DFT results

[vdW-DF2] lanthanum zinc germanide La2ZnGe (#225), H_i (q = 0) defect, 32-atom cell, from the pure elements (remark: doubtful: it includes the strain energy of another functional's geometry): formation enthalpy = 0.18 eV
[r2SCAN+rVV10] Zr5Ag (P4/mmm), neutral Zr vacancy (site 1 of 3), 24-atom cell, Ag-rich: formation enthalpy = 2.38 eV